Ba2CdRuO6 (#225); DFT-r2SCAN; volumetric mass density: 6.77 g/cc; energy above the convex hull of competing phases: 6 meV per atom; atomization energy per atom: 4.84 eV/atom; Fermi-level density of states: 0.73 per eV per atom
Ni(NH3)2C2O4 (#15); r2SCAN+rVV10; maximum on-site magnetic moment: 1.65 μB; magnetisation μ_0M: 0.00 T; E(lowest non-FM order) − E(FM): -15 meV per magnetic atom